Computed values

| Crystal | System | Method | Remark | Ground-state Hf partial charge from intrinsic atomic orbitals [e] |
|---|---|---|---|---|
| monoclinic HfO$_{2}$(001) film on an amorphous SiO$_{2}$ substrate | Hf atom (bonded to 5 O at 1.94 to 2.21 Å; 2.7 Å from the defect's centre; 1.3 Å into the monoclinic HfO2 from the interface) at interstitial H (charge +1; 0.5 Å into the amorphous SiO2 from the interface) in a stack | HSE06 | one small model of the interface | 1.64 |